Simulation summary

compound  space group  system  functional  net magnetic moment [μB per atom]
CoPt2  Cmcm  (001) slab, film thickness 3.8 Å  DFT-r2SCAN  1.08